Calculated properties

Task: estimate the HSE06 result for interstitial C near the interface of nitrided SiO2 on the polar faces of 4H-SiC (0.6 Å into the amorphous SiO2 from interface 2, the C face, (000-1), of 4H-SiC against nitrided SiO2, bonded to 1 C + 3 Si at charge +2, bonded to 1 C + 2 Si at charge -4) (remark: one site in one model; one charge is only metastable; includes a wider rearrangement of the stack; the defect moves or rebonds away from this site; this method missed its lab check).
Answer: (0/-1) charge transition level above the VBM of 4H-SiC 3.18 eV, EC − ε(0/-1) of 4H-SiC -0.05 eV, defect level (0/-1) above EV of a-SiO₂ 5.46 eV and trap depth below the conduction band of amorphous SiO₂, 0/-1 transition 2.01 eV